Simulation summary

Au7InAl2 (I4/mmm) by DFT (r2SCAN) → elastic modulus c11 159 GPa, elastic modulus c12 92.4 GPa, elastic modulus c13 105 GPa, elastic modulus c33 181 GPa, elastic modulus c44 35.1 GPa, elastic modulus c66 6.5 GPa
Sc6Pt2S (P21/c) by DFT (r2SCAN) → mean net atomic charge of Sc from Bader analysis 1.30 e, mean net atomic charge of Pt from Bader analysis -3.05 e, mean net atomic charge of S from Bader analysis -1.70 e
LiSmEu2O4 (Pnma) by DFT (r2SCAN) → nearest-neighbour bond length d(Li–O) 1.85 Å, nearest-neighbour bond length d(Sm–O) 2.29 Å, nearest-neighbour bond length d(Eu–O) 2.51 Å
Sr6N3HCl2 (P-3m1) by DFT (r2SCAN) → conduction-band density-of-states effective mass 1.9 m₀, conduction band effective density of states Nc at 300 K 6.7e+19 cm⁻³, energy separation to the next conduction band 0.05 eV, effective hole mass 16 m₀, valence-band density-of-states effective mass 22 m₀, effective density of states at the valence band edge at 300 K 2.6e+21 cm⁻³
LiTl2AgS4 (I-4) by r2SCAN+rVV10 → mean Bader atomic volume of lithium 3.6 Å³, mean Bader atomic volume of thallium 24.1 Å³, mean Bader atomic volume of silver 22.5 Å³, mean Bader atomic volume of sulfur 30.0 Å³
apatite-type Ba2La3Si3O12F by DFT (r2SCAN) → n(Ba 5p) per atom summed over filled states 5.9, band center ε_5p − E_VBM of occupied Ba states -9.98 eV, n(La 5d) per atom summed over filled states 1.1, band center ε_5d − E_VBM of occupied La states -2.60 eV, n(La 4f) per atom summed over filled states 0.2, band center ε_4f − E_VBM of occupied La states -1.64 eV
Y5Ni2Cu (I4/mcm) by DFT (r2SCAN) → ε″ (interband, 3 eV) 9.9, ε″ (interband, 5 eV) 4.4
NbMn2B4 (Immm) by DFT (r2SCAN) → average interband dielectric loss factor ε″ over the 800–2500 nm band 33